formula	functional	remark	result
hexagonal TaS₂(0001) deposited on hexagonal Ti₅Si₃(101̄1)	r2SCAN+rVV10	-	work of interfacial separation 2.47 J m-2; shortest distance across the interface 2.27 angstrom; contact potential difference Φ(film) − Φ(substrate) 2.63 eV
cubic NbC(100)/cubic KCl(100) stack, fit 2	r2SCAN+rVV10 with HSE06 band edges	this method failed a lab check: a barrier's change between two metals on one substrate	Ec − EF at the interface 2.26 eV; EF − Ev at the interface 4.33 eV
tetragonal Mo₃B₂(201)/cubic BAs(110) stack	r2SCAN+rVV10 with HSE06 band edges	this method failed a lab check: a barrier's change between two metals on one substrate	Ec − EF at the interface 1.01 eV; EF − Ev at the interface 0.744 eV
BeLa on amorphous SiO2	r2SCAN with HSE06 band edges	a learned potential made the glass; doubtful	EF − Ev at the interface 5.93 eV